Crystal	Space group	System	Functional	Remark	Result
chalcopyrite ZnGeAs$_2$	-	Rh$_{\mathrm{Zn}}$, sublattice concentration 1/8	BLYP	doubtful: it includes the strain energy of another functional's geometry	substitution energy 0.70 eV
Ni$_2$PtCo$_2$	-	(001) surface slab, ~8 Å slab cut parallel to {110} of the tetragonal parent structure, with Mn occupying the outermost Co sites	HISS	-	density of states within about 0.2 eV of the Fermi level 0.129 states/eV per atom; spin polarisation near the Fermi level 66.40 %; largest spin moment on one atom 4.416 μB
Y2PTe	R-3m	-	MACE-MPA-0 (machine-learned potential)	-	formation energy -1.60 eV per atom
MgV2O4	I41/amd	Al substituting for Mg, 1 in 4	MS-B86bl	not the ground state; doubtful: it includes the strain energy of another functional's geometry	substitution energy -0.20 eV